Calculated properties

- Co2Pt2Cu [Imm2], (110) surface, 4.3 Å film: HSE06 computed Eg 0.00 eV